Simulation summary

Compound, Space group, Theory, Calculated widest gap near the Fermi level [eV], Calculated gap between filled and empty levels [eV]
Cd2HgZn3S6, Pm, DD-RSH-CAM+SOC, 2.450, 2.450